Simulation summary

According to r2SCAN+rVV10, a gain peak (mostly the antisymmetric deformation of CH3 bonded to N; the 2nd highest in wavenumber of 3 such) in the infrared difference spectrum (after less before, reacting groups only, field normal to the surface, 20 cm-1 line width) of the step Hf(NMe2)4 → Hf(NMe2)3* + NMe2* on Ru(0001), with a quarter layer of O in hcp hollows (2×2) (1.0 nm² cell) (remark: such values missed their lab check in r2SCAN+rVV10; the product may have lower forms) has a harmonic vibrational wavenumber ν̃ of 1481 cm^-1.